Simulation summary

Q: What does DFT-r2SCAN give for NiOTe (P4/nmm, tetragonal)?
A: The d ln M/d ln V is 0.33 and the bulk modulus is 56.8 GPa.

Q: What does DFT-r2SCAN give for Ni2Cu (Immm)?
A: The reflectivity at 450 nm is 62 %, the reflectivity at 550 nm is 66 %, the reflectivity at 633 nm is 70 % and the reflectivity at 650 nm is 70 %.

Q: What does DFT-r2SCAN give for RbMnZrS3 (Cmcm)?
A: The net magnetization is 0.7 μ_B/atom.

Q: What does DFT-r2SCAN give for Mg5Cu4Zn (P4/mmm, tetragonal)?
A: The unscreened plasma energy of the conduction electrons is 7.84 eV, the minimum principal-axis bare plasma energy ħω_p,min is 7.53 eV, the lowest bulk plasmon energy is 12.05 eV, the −ε′/ε″ (633 nm) is 1.5, the opaque-surface solar absorptance α_sol is 17 % and the T_vis of a 10 nm film is 22 %.

Task: estimate the r2SCAN with spin–orbit coupling result for VMoTe4 (P-6m2, hexagonal).
Answer: orbital contribution to the V magnetic moment with spins oriented along the c axis -0.012 μB and orbital moment μL of V for spins parallel to the a axis 0.018 μB

Task: estimate the DFT-r2SCAN result for Ba6IrPtAu2 (R3, rhombohedral).
Answer: Ba-5d N(EF) per eV per Ba atom 0.66, Ir-5d N(EF) per eV per Ir atom 0.19, Pt-5d N(EF) per eV per Pt atom 0.077 and Au-5d N(EF) per eV per Au atom 0.025

Q: What does r2SCAN with spin–orbit coupling give for Na2RhO2F (P-3m1, trigonal)?
A: The energy separation of the spin-split valence bands is 0.00 meV, the spin-splitting parameter α of the valence band is 0.00 eV Å, the CB spin splitting is 0.00 meV and the SOC-induced spin-splitting parameter α (conduction band) is 0.00 eV Å.

Q: What does DFT-r2SCAN give for SrYIn4O8 (R3m, rhombohedral)?
A: The Sr-4d N(EF) per eV per Sr atom is 0.043, the Y-4d N(EF) per eV per Y atom is 0.014, the In-5s N(EF) per eV per In atom is 0.15, the In-5p N(EF) per eV per In atom is 0.050 and the O-2p N(EF) per eV per O atom is 0.061.

Q: What does DFT-r2SCAN give for TiFe6Al6 (Immm, orthorhombic) (remark: metallic, and in good metals electrons carry most of the heat)?
A: The B/G is 1.42, the longitudinal wave velocity is 7.13 km/s, the transverse elastic wave velocity vt is 4.30 km/s, the average sound velocity is 4.75 km/s, the Debye characteristic temperature is 595 K and the minimum lattice thermal conductivity is 1.5 W/(m K).

Task: estimate the DFT-r2SCAN result for La3Mg2Pt3In (Amm2, orthorhombic).
Answer: interband contribution to ε2 at 3 eV 8.9 and interband contribution to ε2 at 5 eV 7.9

Q: What does r2SCAN+U give for K8Li3Cr4O16 (P1)?
A: The V/N is 16 Å³ per atom.

Task: estimate the r2SCAN+rVV10 shifted to the HSE06 gap result for PbPtO4 (C2/m, monoclinic).
Answer: calculated optical absorption onset relative to Eg 0.31 eV, photon energy hν at the 10 per micron onset of direct absorption 2.76 eV, α at 589 nm (direct transitions only) 0.00 per μm and limiting efficiency of a 0.5-micrometre-thick solar cell based on the direct absorption spectrum 9.5 %

Task: estimate the DFT-r2SCAN result for MnIn2Cr2S6 (C2/m, monoclinic).
Answer: density of states at the Fermi level 0.11 per eV per atom

Task: estimate the DFT-r2SCAN result for CoNi9Ga2 (P4/mmm, tetragonal).
Answer: electron occupation of the 4p subshell per gallium atom 2.6 and mean energy of the filled gallium 4p states measured from the Fermi level -4.44 eV

Q: What does r2SCAN+rVV10 give for Ba2BePuS5 (Cmc2_1, orthorhombic)?
A: The effective electron mass in the a direction is 3.5 m_e, the electron effective mass along [010] is 24 m_e and the me*[001] is 31 m_e.

Q: What does r2SCAN+rVV10 shifted to the HSE06 gap give for LaAgSeS (R-3m, rhombohedral)?
A: The ordinary index no at 589 nm (E ⊥ c) is 2.91 and the RI at 589 nm (along c) is 2.85.